Sc2SeS2 (space group Immm), F-on-Se substitution; DFT-HSE06; (0/+1) charge transition level above the VBM 2.11 eV; (0/+1) charge transition level below the CBM 0.02 eV
Al4GeO8 (space group C2/m), Sb-on-Ge substitution; r²SCAN with HSE06 band edges; (-1/+1) charge transition level above the VBM 4.75 eV; (-1/+1) charge transition level below the CBM 1.20 eV